Simulation summary

r²SCAN+rVV10 predicts that GaCl4 (C2/m, monoclinic) has a mean Bader effective charge QB of Ga of 1.64 e and a mean Bader effective charge QB of Cl of -0.41 e.
r²SCAN+rVV10 gives AgCrTe2 (R3m, rhombohedral) a mean Bader effective charge QB of Ag of 0.19 e, a mean Bader effective charge QB of Cr of 1.03 e and a mean Bader effective charge QB of Te of -0.61 e.
DFT (r2SCAN) predicts that BaSn (Cmcm) has a mean Bader effective charge QB of Ba of 1.19 e and a mean Bader effective charge QB of Sn of -1.19 e.
DFT (r2SCAN) gives TiZn15 (P-6m2, hexagonal) a mean Bader effective charge QB of Ti of 1.18 e and a mean Bader effective charge QB of Zn of -0.08 e.
DFT (r2SCAN) gives Ta4Cr3Fe (Pmmm, orthorhombic) a mean Bader effective charge QB of Ta of 0.46 e, a mean Bader effective charge QB of Cr of -0.29 e and a mean Bader effective charge QB of Fe of -0.98 e.
r²SCAN+rVV10 predicts that Fr4AmO4 (C2/m) has a mean Bader effective charge QB of Fr of 0.77 e, a mean Bader effective charge QB of Am of 2.23 e and a mean Bader effective charge QB of O of -1.32 e.
r²SCAN+U gives TbFe3(BO3)4 (P3121, trigonal) a mean Bader effective charge QB of Tb of 2.29 e, a mean Bader effective charge QB of Fe of 2.02 e, a mean Bader effective charge QB of B of 2.42 e and a mean Bader effective charge QB of O of -1.50 e.
r²SCAN+rVV10 gives RbPbPS4 (P212121, orthorhombic) a mean Bader effective charge QB of Rb of 0.85 e, a mean Bader effective charge QB of Pb of 1.15 e, a mean Bader effective charge QB of P of 1.61 e and a mean Bader effective charge QB of S of -0.90 e.
DFT (r2SCAN) gives NaAuS4O14 (P21/c, monoclinic) a mean Bader effective charge QB of Na of 0.92 e, a mean Bader effective charge QB of Au of 1.33 e, a mean Bader effective charge QB of S of 3.95 e and a mean Bader effective charge QB of O of -1.29 e.
r²SCAN+rVV10 gives K2NaGaP2 (Ibam, orthorhombic) a mean Bader effective charge QB of K of 0.75 e, a mean Bader effective charge QB of Na of 0.79 e, a mean Bader effective charge QB of Ga of 0.76 e and a mean Bader effective charge QB of P of -1.53 e.
DFT (r2SCAN) predicts that Sc4NiCu2Al (R-3m, rhombohedral) has a mean Bader effective charge QB of Sc of 1.45 e, a mean Bader effective charge QB of Ni of -1.89 e, a mean Bader effective charge QB of Cu of -1.41 e and a mean Bader effective charge QB of Al of -1.07 e.
DFT (r2SCAN) predicts that Zr2MnIr3 (R-3m, rhombohedral) has a mean Bader effective charge QB of Zr of 1.67 e, a mean Bader effective charge QB of Mn of 0.58 e and a mean Bader effective charge QB of Ir of -1.31 e.
r²SCAN+rVV10 predicts that C11H15BO3 (P-1, triclinic) has a mean Bader effective charge QB of C of 0.01 e, a mean Bader effective charge QB of H of 0.11 e, a mean Bader effective charge QB of B of 2.30 e and a mean Bader effective charge QB of O of -1.35 e.
DFT (r2SCAN) predicts that FeCu2Al3 (P4/mmm) has a mean Bader effective charge QB of Fe of -2.32 e, a mean Bader effective charge QB of Cu of -1.33 e and a mean Bader effective charge QB of Al of 1.66 e.
DFT (r2SCAN) gives Sr2(NO3)(OH)3 (P-62m, hexagonal) a mean Bader effective charge QB of Sr of 1.65 e, a mean Bader effective charge QB of N of 0.88 e, a mean Bader effective charge QB of H of 0.53 e and a mean Bader effective charge QB of O of -0.96 e.
DFT (r2SCAN) predicts that LaNiCuGa5 (Imm2, orthorhombic) has a mean Bader effective charge QB of La of 1.50 e, a mean Bader effective charge QB of Ni of -0.66 e, a mean Bader effective charge QB of Cu of -0.55 e and a mean Bader effective charge QB of Ga of -0.06 e.
DFT (r2SCAN) predicts that LuAc2SbO7 (Imma, orthorhombic) has a mean Bader effective charge QB of Lu of 2.23 e, a mean Bader effective charge QB of Ac of 2.28 e, a mean Bader effective charge QB of Sb of 3.02 e and a mean Bader effective charge QB of O of -1.40 e.
r²SCAN+rVV10 gives matlockite-type BiOCl a mean Bader effective charge QB of Bi of 1.94 e, a mean Bader effective charge QB of O of -1.24 e and a mean Bader effective charge QB of Cl of -0.70 e.
DFT (r2SCAN) predicts that Sc3Au5 (P-62m, hexagonal) has a mean Bader effective charge QB of Sc of 1.70 e and a mean Bader effective charge QB of Au of -1.02 e.
DFT (r2SCAN) gives Ta6Ru5Rh (C2/m) a mean Bader effective charge QB of Ta of 1.16 e, a mean Bader effective charge QB of Ru of -1.16 e and a mean Bader effective charge QB of Rh of -1.19 e.
DFT (r2SCAN) predicts that LaPtCu (P63/mmc, hexagonal) has a mean Bader effective charge QB of La of 1.62 e, a mean Bader effective charge QB of Pt of -1.39 e and a mean Bader effective charge QB of Cu of -0.23 e.
r²SCAN+U gives MnTeO3 (Pnma, orthorhombic) a mean Bader effective charge QB of Mn of 1.56 e, a mean Bader effective charge QB of Te of 2.33 e and a mean Bader effective charge QB of O of -1.30 e.
r²SCAN+rVV10 gives Pb3Ge5Br16 (Cm, monoclinic) a mean Bader effective charge QB of Pb of 1.18 e, a mean Bader effective charge QB of Ge of 1.00 e and a mean Bader effective charge QB of Br of -0.53 e.
DFT (r2SCAN) predicts that SrScZn4 (P6/mmm, hexagonal) has a mean Bader effective charge QB of Sr of 1.39 e, a mean Bader effective charge QB of Sc of 1.50 e and a mean Bader effective charge QB of Zn of -0.72 e.
DFT (r2SCAN) gives Na2Cr2NpS6 (C2/m, monoclinic) a mean Bader effective charge QB of Na of 0.87 e, a mean Bader effective charge QB of Cr of 1.41 e, a mean Bader effective charge QB of Np of 2.01 e and a mean Bader effective charge QB of S of -1.09 e.
DFT (r2SCAN) predicts that LiPaN2 (I41/amd) has a mean Bader effective charge QB of Li of 0.88 e, a mean Bader effective charge QB of Pa of 2.56 e and a mean Bader effective charge QB of N of -1.72 e.
DFT (r2SCAN) predicts that La2Pt6SnB (R-3m, rhombohedral) has a mean Bader effective charge QB of La of 1.70 e, a mean Bader effective charge QB of Pt of -0.72 e, a mean Bader effective charge QB of Sn of 0.56 e and a mean Bader effective charge QB of B of 0.36 e.
DFT (r2SCAN) predicts that ZrAl2B28 (P1, triclinic) has a mean Bader effective charge QB of Zr of 1.73 e, a mean Bader effective charge QB of Al of 2.24 e and a mean Bader effective charge QB of B of -0.22 e.
r²SCAN+U+rVV10 gives CsRb2FeCl5 (I4/mcm, tetragonal) a mean Bader effective charge QB of Cs of 0.87 e, a mean Bader effective charge QB of Rb of 0.86 e, a mean Bader effective charge QB of Fe of 1.30 e and a mean Bader effective charge QB of Cl of -0.78 e.
DFT (r2SCAN) predicts that Mg2PtGa6 (C2/m, monoclinic) has a mean Bader effective charge QB of Mg of 1.59 e, a mean Bader effective charge QB of Pt of -1.89 e and a mean Bader effective charge QB of Ga of -0.21 e.
DFT (r2SCAN) predicts that SrY3Ir8 (R3m, rhombohedral) has a mean Bader effective charge QB of Sr of 1.28 e, a mean Bader effective charge QB of Y of 1.76 e and a mean Bader effective charge QB of Ir of -0.82 e.
DFT (r2SCAN) predicts that TaRuRhGa (I-4m2, tetragonal) has a mean Bader effective charge QB of Ta of 1.45 e, a mean Bader effective charge QB of Ru of -0.85 e, a mean Bader effective charge QB of Rh of -0.92 e and a mean Bader effective charge QB of Ga of 0.32 e.